Simulation summary

Task: estimate the r2SCAN+U result for orthorhombic CrYO<sub>3</sub>.
Answer: yttrium 4d occupation number per atom 1.2, normalized first moment of the occupied Y 4d projected density of states about the VBM -3.75 eV, chromium 3d occupation number per atom 4.1, normalized first moment of the occupied Cr 3d projected density of states about the VBM -2.29 eV, oxygen 2p occupation number per atom 5.0 and normalized first moment of the occupied O 2p projected density of states about the VBM -3.27 eV

Task: estimate the r2SCAN meta-GGA result for Ca2InGaF8 in P2/m.
Answer: hydrostatic pressure coefficient of the energy gap -165 meV/GPa, computed volumetric deformation potential of the energy gap 8.37 eV and inverse volume compressibility 50.6 GPa

Q: What does HSE06 hybrid DFT give for BaAs<sub>2</sub> in Pc, monoclinic?
A: The computed E<sub>g</sub> (direct) is 0.85 eV and the computed E<sub>gap</sub> with SO coupling is 0.81 eV.

Task: estimate the r2SCAN meta-GGA result for Au<sub>5</sub>Pd<sub>6</sub>Sb in Immm, orthorhombic.
Answer: first-neighbor distance r(Pd–Sb) 2.66 Å and first-neighbor distance r(Pd–Au) 2.74 Å